- VMo3Ru12 (#44): DFT (PBEsol) B0 322 GPa
- Ge5Si2 (#8), point defect B_Si (site 3 of 4), 1/12 substitution: r2SCAN+SOC (remark: doubtful: it includes the strain energy of another functional's geometry) substitution energy E_sub 0.97 eV
- ordered CdSe0.375Te0.625 (#8), neutral point defect V_Cd (site 4 of 5), 32-atom supercell, elemental reference states: DFT (PBEsol) defect formation enthalpy ΔHf 2.62 eV
- Mg2B (#12): PET-OMAD-S (machine-learned potential) average volume per atom 15.7 Å³/atom
- PdIn2 (#140), neutral point defect Pd_i, 24-site supercell: r2SCAN+SOC density of electronic states g(E) within roughly 0.4 eV on either side of the Fermi level 0.392 states/eV per atom
- YScAu2Ga2, (11-20) film, about 9 Å thick, with Cu for the outermost Au: rev-vdW-DF2 density of electronic states g(E) within roughly 0.2 eV on either side of the Fermi level 0.682 states/eV per atom
- CaPd2InGa (#129): DFT (PBEsol) average volume per atom 20.0 Å³/atom
- TiMo3Se2Te6 (#156): DFT-LDA density of electronic states g(E) within roughly 0.4 eV on either side of the Fermi level 0.280 states/eV per atom
- Tb2O2Te (I4/mmm), (101) surface, 3.7 Å film: PBEsol+SOC calculated bandgap 0.00 eV
- RhGaSe3 (#11): DFT-LDA effective mass of electrons 0.53 m0
- Au3Ag3Ga (#176): DFT (PBEsol) average volume per atom 16.6 Å³/atom
- CdIrRhAl (#216): DFT (PBEsol) average volume per atom 14.8 Å³/atom
- Cu2SbTe3 (010) surface (#9), 22.0 Å slab: mBEEF work function φ 5.25 eV
- Cu3Au-type PdCu3: mBEEF (remark: doubtful: it includes the strain energy of another functional's geometry) heat of formation -0.12 eV atom⁻¹
- PtAg15 (#187), neutral point defect Ag_i, in the silver-rich limit, using a cell of 32 atoms: r2SCAN+SOC defect formation enthalpy ΔHf 3.50 eV
- ordered PbSnSe0.5Te1.25S0.25 (#12): DFT (r2SCAN) mean separation ⟨d⟩ between tellurium and its 6 closest neighbors 3.203 Å, mean separation ⟨d⟩ between sulfur and its 6 closest neighbors 3.040 Å